Calculated properties

Ge(111), with one H on each top Ge atom, etch step (*Ge)SiH2Cl + HCl(g) → *GeH + SiH2Cl2(g) (HCl breaking the last Si-Ge back bond), 1.25 nm² cell by r2SCAN+rVV10 (remark: its k-points omit Γ, so the gap may be too wide) => computed thin-slab bandgap (before the etch step, surface states included) 1.49 eV, computed thin-slab band gap including surface states at the transition state 1.49 eV, computed thin-slab band gap including surface states after the reaction step and removal of any gaseous product 1.49 eV